We ran r2SCAN on r2SCAN+rVV10 geometries on a surface Ir atom (bonded to 9 Ir, and to O of the adsorbate; 0.1 Å above the adsorbate-free surface's top heavy atom; one of 3 alike) beside intact adsorbed RuO4 on bare Ir(111) (coverage 0.98 per nm²) (remark: at best metastable, as a reacted form is lower) and found that its ground-state q_Bader(Ir) is 0.31 e, its Ir Bader charge (core-hole state, incl. hole charge) is 0.13 e and its range of initial-state Ir 4f7/2 core-level shifts among like atoms (max − min) is 0.13 eV.